Computed values

Within r2SCAN, Ti substituting for Ni at the Σ3 (111)[1-10] symmetric tilt grain boundary in CsCl-type NiAl (substituting for Ni 1.2 Å from the boundary plane, one solute atom per 0.57 nm²) (remark: not checked against measurements) is found to have an energy of the segregated solute minus that of the solute on a substitutional site in bulk NiAl of 0.03 eV.